| formula | space group | system | functional | remark | result |
|---|---|---|---|---|---|
| yttrium indium nitride (YInN2) | P4/mmm | In-site Ti, site fraction 1/8 | PBE | doubtful | density of electronic states g(E) within roughly 0.4 eV on either side of the Fermi level 0.082 states/eV per atom |
| rhenium aluminum boride (Re2AlB2) | Cmmm | neutral interstitial C, 25-atom host supercell | SCAN | - | density of electronic states g(E) within roughly 0.4 eV on either side of the Fermi level 0.319 states/eV per atom |
| half-Heusler VCoSb | - | neutral vacant Sb site, 24-atom host supercell | PBEsol | doubtful | density of electronic states g(E) within roughly 0.4 eV on either side of the Fermi level 0.737 states/eV per atom; spin polarization ratio near the Fermi energy 40.93 % |
| nickel monoboride | Cmcm | Ni-site Co, site fraction 1/12 | PBE | - | density of electronic states g(E) within roughly 0.4 eV on either side of the Fermi level 0.320 states/eV per atom |
| yttrium ruthenium silicide (YRu2Si2) | I4/mmm | neutral vacant Si site, 25-atom host supercell | r2SCAN | - | density of electronic states g(E) within roughly 0.4 eV on either side of the Fermi level 0.619 states/eV per atom |
| NaLiTi4O8 | F-43m | - | PBEsol | - | density of electronic states g(E) within roughly 0.4 eV on either side of the Fermi level 0.330 states/eV per atom; formation energy referenced to the I41/amd phases of LiTi2O4 and NaTi2O4 7.469 meV/atom |
| HfWCN | P3m1 | Nb substituting for Hf, 1 in 9 | PBE | - | density of electronic states g(E) within roughly 0.4 eV on either side of the Fermi level 0.369 states/eV per atom |
| LiTi2O4 | Imm2 | Mo substituting for Ti (site 2 of 2), 1 in 10 | PBEsol | - | density of electronic states g(E) within roughly 0.4 eV on either side of the Fermi level 0.217 states/eV per atom; spin polarization ratio near the Fermi energy 3.26 %; cell spin magnetic moment 1.11 μ_B |